Simulation summary

Within DFT-PBEsol, S at the Σ5 (001) twist grain boundary in fcc Rh (1.38 solute atoms per nm²) (remark: the same calculation in r2SCAN missed its lab check) is found to have a most negative segregation energy among the sites, from the most stable site in bulk Rh (negative = attractive) of -1.34 eV.